Calculated properties

Compound; Symmetry; Case; Theory; Remark; Result
ordered Nb0.25Ta0.75O2; No. 123; indium on the niobium site, substitution level 1/4; RPBE; -; DOS near EF (about ±0.4 eV) 0.363 states/eV per atom
ordered Sc0.5Al0.5N(110) slab; No. 123; slab thickness = 4.3 Å; rev-vdW-DF2; doubtful: it includes the strain energy of another functional's geometry; γ_surf 1.36 J/m²